DFT results

## CuFeSeS in Pmm2
HSE06 hybrid DFT results
calculated E$_{gap}$: 1.27 eV

## PbSbTe in P3m1
r2SCAN+rVV10 results
calculated E$_{gap}$: 0.47 eV

## AgNSeTh in P4/nmm
HSE06 hybrid DFT results
calculated E$_{gap}$: 1.68 eV

## zinc-blende CdSe in F-43m
HSE06 hybrid DFT results
calculated E$_{gap}$: 1.47 eV
experiment: band gap = 1.7 eV (zincblende, 300 K)

## Br$_8$PbTeTl$_4$ in I$\bar{4}$
r2SCAN+rVV10 results
calculated E$_{gap}$: 1.55 eV

## CdCs$_2$GeSe$_4$ in I$\bar{4}$2m
HSE06 hybrid DFT results
calculated E$_{gap}$: 2.79 eV

## BiCu$_2$Ga$_4$ in I4/mmm
DFT (PBEsol) results
calculated E$_{gap}$: 0.00 eV

## Al$_3$La$_4$ in I4/mmm
r2SCAN meta-GGA results
calculated E$_{gap}$: 0.00 eV

## B$_2$O$_5$Ti in P2$_1$/c
HSE06 hybrid DFT results
calculated E$_{gap}$: 3.82 eV

## AsGaIr$_2$Ta$_2$ in I$\bar{4}$2d
HSE06 hybrid DFT results
calculated E$_{gap}$: 1.43 eV

## Be$_2$N$_2$Zn in P$\bar{3}$m1, spin-paired calculation
HSE06 hybrid DFT results
calculated E$_{gap}$: 4.67 eV

## BO$_3$Si in R3
GW (G0W0 from r2SCAN) results
calculated E$_{gap}$: 8.45 eV